Calculated properties

We ran r2SCAN on an O atom (bonded to 1 In and 2 Ga; 2.35 Å from the defect) at an O vacancy holding one H (charge -1; as H on metal; the missing O was bonded to 2 In, 1 Ga and 1 Zn; nearest metals In at 1.7 Å, Ga at 2.0 Å, In at 2.4 Å, Zn at 2.7 Å and Zn at 3.4 Å) in low-density amorphous InGaZnO4 (4.75 g/cm³) (remark: such values missed their lab check; a learned potential made the glass; it may ionize in a larger cell; metals trap two of the electrons, and in HSE06 such forms are almost never as stable as charge +1) and found that its C_Q (e²qQ/h) of ¹⁷O is -5.76 MHz and its EFG tensor asymmetry is 0.64.
We ran r2SCAN on an O atom (bonded to 3 Ga; 3.59 Å from the defect) at interstitial H (charge +1; as a hydroxyl; nearest metals Ga at 2.3 Å, Ga at 2.5 Å, Zn at 2.6 Å, Ga at 2.6 Å and Zn at 3.1 Å) in amorphous oxide of Ga and Zn in the atomic ratio 5:1 (remark: such values missed their lab check; a learned potential made the glass) and found that its C_Q (e²qQ/h) of ¹⁷O is -5.70 MHz and its EFG tensor asymmetry is 0.77.
When Ge impurity in Zr (space group P63/mmc) is calculated with PBEsol on r²SCAN geometries (remark: the same calculation in r2SCAN missed its lab check on differences between solutes), the activation energy for vacancy-mediated diffusion at equilibrium, referenced to the most stable site is 3.13 eV.
We ran r²SCAN ΔSCF on a Zr atom (bonded to 6 O at 2.03 to 2.31 Å and 1 F at 2.14 Å; bonded to the added F; 3.3 Å into the monoclinic ZrO2(010) from the electrode's outer plane) at F on O's site (2.0 Å into the monoclinic ZrO2(010) from the electrode's outer plane) in a stack of monoclinic ZrO2(010) sandwiched between TiN(001) electrodes with an excess of 5.5 O atoms/nm² (remark: atoms' shifts narrowly missed their lab check; one small model of the interface; without the defect, a final state screened by an electron from the metal, up to 1 eV under the poorly screened one; a final state screened by an electron from the metal, up to 1 eV under the poorly screened one) and found that its Zr 3d BE shift vs. the same atom without the defect is 0.15 eV.
When a neutral B atom on In's site in adsorbate-free InP(110) (slab model with a 1.47 nm² lateral cell) is calculated with r²SCAN+rVV10 (remark: this method missed its lab check), the ΔE_seg from layer 6 to the surface layer, negative when the atom prefers the surface layer is -0.51 eV, the segregation energy from the 6th to the 2nd atomic layer, negative if favorable is -0.31 eV, the segregation energy from the 6th to the 3rd atomic layer, negative if favorable is -0.10 eV and the layer-6-to-layer-4 segregation energy, negative values favour segregation is -0.05 eV.
When cleavage through a sheet of Os on Ir sites in the (111) plane of Ir (space group Fm-3m) (3.91 Os per nm² or 1 per 4 primitive cells of the plane, neutral cell, cut between atomic planes 2.22 Å apart) is calculated with r²SCAN+rVV10 on r²SCAN geometries (remark: the same calculation in r2SCAN missed its lab check), the change in relaxed ideal work of fracture per Os atom (energy at the new surface minus that in the bulk, negative if embrittling) is 0.27 eV and the relaxed (W_sep − W_sep,pure)/W_sep,pure is 2.8 %.
When SiH4* dissociating into SiH3* and H* on Ni/Si-terminated NiSi (111) precovered with 1.9 1-dimethylamino-2-propoxide per square nanometre (1.54 nm² cell, dmap: 1-dimethylamino-2-propoxide) is calculated with harmonic transition-state theory on RPBE//rev-vdW-DF2 (remark: an adsorbed state may be short-lived; the layer has a lower arrangement that the search missed), the log10(k_f/s⁻¹) at 200 °C is 4.7, the log10(k_f/s⁻¹) at 300 °C is 6.1 and the log10(k_f/s⁻¹) at 400 °C is 7.0.
When a sodium-on-indium substitution (Na_In) in cubic In2O3 (charge 0, C2 symmetry, atom: the defect's Na, with 6 O as neighbours) is calculated with r2SCAN, the on-site force constant along the stiffest axis (all other atoms fixed) is 8.63 eV/Å², the second-largest eigenvalue of the single-atom Hessian (all other atoms frozen) is 7.52 eV/Å² and the smallest eigenvalue of the on-site force-constant matrix with all other atoms held fixed is 5.02 eV/Å².
When a periodic stack of TiO2 and HfO2 (101) layers sharing one rutile lattice (sublayers of 3 and 1 cation planes, respectively, stress-free P21/c structure) is calculated with r²SCAN+rVV10 (remark: not checked against measurements; the rutile cell can't hold a distortion that may lower it), the O contribution to the valence band maximum is 0.97 and the Ti contribution to the conduction band minimum is 0.95.
When the reaction F* + H* → HF(g) (recombinative desorption) at two neighbouring top atoms (Ge-F and Sn-H) on otherwise H-covered Ge(111) (1.25 nm² cell) is calculated with rev-vdW-DF2//r²SCAN+rVV10 (remark: r2SCAN+rVV10 missed its lab check on barriers), the reaction barrier is 1.27 eV, the reverse barrier from the adsorbed products is 0.36 eV and the E_a,overall incl. desorption (largest energy increase from any state to a later one) is 1.27 eV.
We ran HSE06 on a platinum-on-tantalum substitution (Pt_Ta) in Ta3N5 (space group Cmcm) (8f site, 6-fold N coordination, ⟨d⟩ = 2.09 Å) (remark: a further charge may be stable; a charge may not be stable) and found that its lowest thermodynamically stable charge state is -3 e.
When a Zn atom (bonded to 4 O; 2.53 Å from the defect) at interstitial H (charge +1; as a hydroxyl; nearest metals Zn at 2.2 Å, Zn at 2.5 Å, Ga at 2.7 Å, Zn at 2.7 Å and Ga at 2.8 Å) in amorphous Ga-Zn oxide (Ga:Zn = 1:1) is calculated with LAK on r²SCAN geometries (remark: such values missed their lab check; a learned potential made the glass; includes a lasting rearrangement of the glass), the ⁶⁷Zn quadrupole coupling C_Q (eQV_zz/h) is 24.2 MHz.
We ran rev-vdW-DF2 on COOH* dissociation into CO* and OH* on Rh(100) (remark: the saddle is mainly another motion than the bond's breaking) and found that its transition-state C–O bond length for the bond being broken is 1.47 Å, its abs(ν_imag) at the TS, rigid slab is 48 1/cm, its total net Bader charge of the adsorbed species in the TS geometry is -0.36 e and its zero-point vibrational energy correction to the forward reaction barrier is -0.03 eV.
We ran PBEsol ΔSCF on r²SCAN+rVV10 geometries on a W atom (bonded to 5 Cl, and to 4 Co of the surface) of intact adsorbed WCl5 on bare Co(0001) surface (adsorbed at a surface density of 1.19 × 10¹⁴ per cm²) (remark: its lab check passed, but had no case like this; its calibration, in a metal, may not carry over; about the mean of a spin-split line; less sure for a transition metal in a compound) and found that its W 4f7/2 BE (vs. E_F, one-point calibration to experiment) is 32.18 eV.
We ran PBEsol on HSE06 geometries on a substitutional silver dopant (Ag_C) in cubic diamond (C) (charge +2, spin 1/2, about C3v symmetry, nucleus: Ag with 12 C at 1.89 to 2.56 Å, part of the defect, 1.89 Å from the atom with the most spin) and found that its spin-up minus spin-down electron count in the atom's Voronoi cell is 0.140 electrons.
When one impact of a neutral 50 eV Ar atom on β-Si3N4(0001) with 6.0 NH2 and 6.0 NH groups per nm², F-substituted at 4.0 NH2 sites per nm² (θ_i = 0°, aimed at a spot 0.1 Å from the highest-lying Si atom, trajectory line 0.54 Å from H lying 0.8 Å above the top and 0.95 Å from N lying at the top, T = 0 K, depth counted down from the host's highest atom, negative above it) is calculated with r²SCAN molecular dynamics (remark: one trajectory, not a mean), the kinetic energy of the target slab 166.9 fs into the simulation is 12.60 eV and the kinetic energy of the target slab 328.8 fs into the simulation is 6.63 eV.
When a tantalum-on-zirconium substitution (Ta_Zr) in monoclinic ZrO2 (M_tot = 0 μ_B at q = +1, M_tot = 1 μ_B at q = 0) is calculated with r2SCAN (remark: the host also self-traps holes; such energies were too low in their lab check), the vertical transition energy for radiative hole capture, initial charge state 0 is 3.20 eV.
When the band of the bend of OH bonded to Si (mixed with the Si-O stretch of OH bonded to Si; 2 modes per cell) at the reacting site before the step O-HfBr3* + NH3 → O-HfBr2(NH2)* + HBr (earlier: HfBr4 binds at O-H and loses Br as HBr) on α-cristobalite SiO2(101) with a single-silanol density of 4.9 nm⁻² (computational cell 1.6 nm² in area) is calculated with r²SCAN+rVV10 (remark: such values missed their lab check in r2SCAN+rVV10), the harmonic band position averaged over modes with intensities as weights is 891 1/cm.
We ran PBE0-D3(BJ)//ωB97X-D3(BJ) on the gas-phase dissociative ionization e⁻ + La(OH)(OEt)2 → La(OH)(OEt)⁺ + OEt + 2 e⁻ (remark: not checked against measurements; a structure keeps a stray imaginary mode) and found that its thermochemical threshold E_th(0 K) is 9.24 eV.
When the reaction Al(N(CH3)2)2* → Al(N(CH3)2)* + N(CH3)2* on Al/Cu-terminated θ-CuAl2(101) is calculated with r²SCAN+rVV10//rev-vdW-DF2 (remark: the same calculation in rev-vdW-DF2 missed its lab check; the surface itself rearranges), the forward barrier E_a,fwd, referenced to the adsorbed reactant is 0.49 eV.
When a nickel-on-germanium substitution (Ni_Ge) in cristobalite-like GeSe2 (space group I-42d) is calculated with r²SCAN+rVV10 (remark: this charge state isn't settled), the shortest Ni–Se bond length, q = +1 is 2.27 Å, the Δr(Ni) from the lattice site, q = +1 is 0.03 Å, the shortest Ni–Se bond length, q = 0 is 2.27 Å and the Δr(Ni) from the lattice site, q = 0 is 0.05 Å.
We ran binary-encounter-Bethe (BEB) theory on G0W0 levels//ωB97X-D3(BJ) on gaseous GeCl(NMe2) (name: chloro(dimethylamido)germanium) (remark: not checked against measurements) and found that its total electron ionization cross section at 10 eV is 0.150 Å², its total electron ionization cross section at 12 eV is 0.933 Å², its total electron ionization cross section at 15 eV is 2.82 Å², its total electron ionization cross section at 20 eV is 6.45 Å², its total electron ionization cross section at 30 eV is 11.4 Å² and its total electron ionization cross section at 50 eV is 15.1 Å².
When an individual Os atom on the (110) surface of Ta is calculated with r²SCAN+rVV10 (remark: this method missed its lab check on barriers), the minimum activation energy for surface diffusion by hopping is 0.857 eV.
When an O atom (bonded to 2 In and 1 Ga at 1.93 to 2.15 Å) in amorphous oxide of In and Ga in the atomic ratio 2:1 (sample 8, generated by quenching, no defect introduced) is calculated with LAK on r²SCAN geometries (remark: such values missed their lab check; a learned potential made the glass), the C_Q (e²qQ/h) of ¹⁷O is 3.47 MHz.
When 6L WS2 (AbA/BcB/CaC/AbA/CaC/BcB) (site order: bottom to top, uppercase = anion) is calculated with r²SCAN+rVV10 (remark: not checked against measurements), the layer 5 character of the conduction-band minimum (bottom layer = 1) is 0.00 % and the layer 6 character of the conduction-band minimum (bottom layer = 1) is 0.00 %.
When the reaction CH2CHCH* → CHCHCH* + H* on Ni-terminated δ-Ni2Si(100) (axes b < a < c) precovered with 15.3 Si per nm² (1.05 nm² cell) is calculated with RPBE//rev-vdW-DF2, the E_TS − E(separately adsorbed products) is 1.26 eV and the ΔE_a,app (covered − clean), with gas-phase reference states is 0.40 eV.
When the etch step (*Ge)2(*SiH)Ge• + SF4(g) → (*Ge)2(*SiH)GeF + SF3(g) (the dangling bond taking F from SF4) on H/Si0.5Ge0.5(100)-(2×1) at a coverage of one H on each dimer atom (simulation box with 1.22 nm² in-plane area) is calculated with RPBE//r²SCAN+rVV10 (remark: not checked against measurements; one random arrangement of the alloy), the binding energy of the reactant to the surface (negative if bound) is 0.05 eV and the ΔE (separated reactants → adsorbed products) is -0.31 eV.
We ran RPBE on rescaled rev-vdW-DF2 geometries on S adsorbed on Si-terminated PtSi(011) (axes b < a < c, 1.3 S atoms/nm², most stable site) (remark: the same calculation in rev-vdW-DF2 missed its lab check on pure metals) and found that its ΔE_S = E(S*) − E(*) − [E(H2S, gas) − E(H2, gas)] is -0.61 eV.
We ran PBEsol on r²SCAN geometries on zinc in place of an tantalum atom in amorphous Ta75Si25 (averaged over sites) (remark: not checked against measurements; a learned potential made the glass; some hops end in hardly any well; sites were chosen for an easy hop of the host's atom) and found that its E_m (hop into adjacent Ta vacancy) is 0.25 eV and its activation energy of the vacancy hop relative to that of Ta itself (difference in barriers minus vacancy binding) is -0.29 eV.
When V migration by the vacancy mechanism in MoN (space group Pnma) (on Mo's site, paired with a vacancy of Mo, axes b < c < a) is calculated with PBEsol on r²SCAN geometries, the m_V, lowest-energy state is 0 μ_B.
We ran rev-vdW-DF2 on CH3CH2OH/Ru(0001) precovered with hfac at a density of 1.3 nm⁻² (1.59 nm² cell, hfac: hexafluoroacetylacetonate) (remark: this method missed its lab check on clean surfaces) and found that its chemisorption or physisorption energy (negative if bound) is -1.34 eV.
We ran PBEsol ΔSCF on r²SCAN+rVV10 geometries on a surface Ga atom (bonded to 3 O, and to N of the adsorbate; level with the adsorbate-free surface's top heavy atom; Ga-O 1.78 to 1.88 Å, Ga-adsorbate N 2.05 Å) beside reacted SiMe2(NMe2)2 (split into C4H12NSi (on Ga and O) and C2H6N (on Ga)) on bare β-Ga2O3 (010) surface (adsorbed at a surface density of 0.73 × 10¹⁴ per cm²) (remark: its lab check passed, but had no case like this; the surface is metastable, as it has a lower form; its calibration, in a metal, may not carry over; other products may be lower) and found that its binding energy E_b of the gallium 2p3/2 level with respect to the vacuum level of the surface without adsorbates (calibrated to one measured line) is 1122.76 eV.